Simulation summary

Al on the In site (site 5 of 5) in In$_5$Ga$_3$Se$_8$ (#156) (substitution level 1/15) was studied in HSE06+D3(BJ) (remark: doubtful: it includes the strain energy of another functional's geometry), where its substitution energy equals -0.50 eV.